Simulation summary

vdW-DF2 run on Ru5Ni3Ir3Co (Imm2) finished: density of states within about 0.4 eV of the Fermi level = 1.335 states/eV per atom, spin polarisation near the Fermi level = -6.92 %, largest spin moment on one atom = 1.039 μB
rVV10 run on NbS6Se2W3 (Imm2), Sb replacing Se, 1 of 4 replaced finished: density of states within about 0.4 eV of the Fermi level = 0.424 states/eV per atom
LAK run on Ga2HfN2V3 (P3m1) finished: density of states within about 0.4 eV of the Fermi level = 0.633 states/eV per atom
r2SCAN run on Al5Co6Ti (Cmmm), neutral antisite Al on the Co sublattice (next to 7 Al and 1 Ti), supercell of 36 atoms (remark: doubtful: the cells may be in different spin or electronic states, so their differences needn't come from the stated change) finished: density of states within about 0.4 eV of the Fermi level = 0.391 states/eV per atom
PBEsol run on AlFe5 (C2/m), Ni replacing Fe (next to 8 Fe), 1 of 20 replaced finished: density of states within about 0.4 eV of the Fermi level = 1.054 states/eV per atom, spin polarisation near the Fermi level = -20.21 %, net spin moment of the cell = 37.61 μB, largest spin moment on one atom = 2.229 μB
PBEsol run on ordered Sn0.25Si0.75 (C2/m), Ga replacing Sn, Ga doping level: 25% finished: density of states within about 0.4 eV of the Fermi level = 0.119 states/eV per atom
MS-PBEl run on Al3Ba2Ge4Mg (P-4m2) finished: density of states within about 0.4 eV of the Fermi level = 0.279 states/eV per atom
HSE06 run on Sc2AsTe (P63/mmc) finished: density of states within about 0.4 eV of the Fermi level = 0.392 states/eV per atom
rVV10 run on As2Mo9Nb3S6Se16 (P321), middle pair finished: density of states within about 0.4 eV of the Fermi level = 0.417 states/eV per atom, interaction energy of the pair (negative for attraction) = 0.043 eV
LDA run on Al5Mn (P2_1/m) finished: density of states within about 0.4 eV of the Fermi level = 0.574 states/eV per atom
r²SCAN+SOC run on Zr5Si2As (Fmmm), W substituting for Zr (4-fold site), 1 in 20 finished: density of states within about 0.4 eV of the Fermi level = 0.709 states/eV per atom
r2SCAN run on Ti3Nb2CN4 (I4mm), neutral Ti-on-Nb antisite (next to 1 C and 5 N), 50-atom cell finished: density of states within about 0.4 eV of the Fermi level = 0.397 states/eV per atom
r2SCAN run on Ba2GeTe5 (Cm), neutral Te-site vacancy (site 2 of 4), supercell of 32 atoms finished: density of states within about 0.4 eV of the Fermi level = 0.113 states/eV per atom
LDA (VWN) run on CoNi3Rh12 (P4/mmm), Ir replacing Rh (site 1 of 5), Ir doping level: 8.33% finished: density of states within about 0.4 eV of the Fermi level = 1.544 states/eV per atom, spin polarisation near the Fermi level = 0.30 %, largest spin moment on one atom = 1.468 μB
r2SCAN run on AuBi3Cu5Sn3 (P3m1), Ag replacing Cu (site 1 of 5), 1 of 15 replaced finished: density of states within about 0.4 eV of the Fermi level = 0.386 states/eV per atom
r2SCAN run on Nb3S6Sn (P6_322), Sb replacing Nb (site 2 of 2), 1 of 12 replaced finished: density of states within about 0.4 eV of the Fermi level = 0.315 states/eV per atom
MS2 run on WCr4Al (F-43m) finished: density of states within about 0.4 eV of the Fermi level = 0.570 states/eV per atom
HSE06 run on PtSiZr4 (P4/mcc) finished: density of states within about 0.4 eV of the Fermi level = 0.760 states/eV per atom
PBEsol run on AlNTi2 MAX phase, Bi replacing Ti, 1 of 16 replaced finished: density of states within about 0.4 eV of the Fermi level = 0.458 states/eV per atom
r2SCAN run on ordered CaIrGa0.5Al0.5 (C2/c), Ag replacing Ir, 1 of 8 replaced finished: density of states within about 0.4 eV of the Fermi level = 0.419 states/eV per atom
HSE06 run on A15 Nb3Al (Pm-3n), Li substituting for Al, 12.5% Li finished: density of states within about 0.4 eV of the Fermi level = 0.963 states/eV per atom
HSE06 run on WGe2 (I4/mmm), Cr substituting for Ge, 1 in 18 finished: density of states within about 0.4 eV of the Fermi level = 0.217 states/eV per atom, spin polarisation near the Fermi level = 26.38 %, net spin moment of the cell = 2.664 μB, largest spin moment on one atom = 3.515 μB
optB88-vdW run on Mo5TaTi2 (P4_2/mmc) finished: density of states within about 0.4 eV of the Fermi level = 1.004 states/eV per atom
PBEsol run on Y3Pd4Ga4 (C2/m), Cd substituting for Ga, 1 in 12 finished: density of states within about 0.4 eV of the Fermi level = 0.554 states/eV per atom